ScAl7N8 in No. 8 / r2SCAN / hole effective mass at 10° from the a axis 1.7 m_e / effective mass of holes at 10° to the ab-plane normal 5.2 m_e / effective mass of holes in the b direction 6.7 m_e
Sc3Au4Ga2 in No. 12 / r2SCAN / heat of formation -0.78 eV/atom
Ti2Ni3Cu2 in C2/m / r2SCAN / perceptual lightness L* 80 / CIELAB a* -2 / CIE 1976 b* coordinate 1 / CIELAB chroma C* 2
Bi2MgSe4 in Fd-3m / r²SCAN+rVV10 / per-atom electron population of the occupied Bi(6s) states 2.0 / band center ε_6s − E_VBM of occupied Bi states -9.97 eV / per-atom electron population of the occupied Bi(6p) states 2.2 / per-atom electron population of the occupied Se(4p) states 4.8 / band center ε_4p − E_VBM of occupied Se states -2.07 eV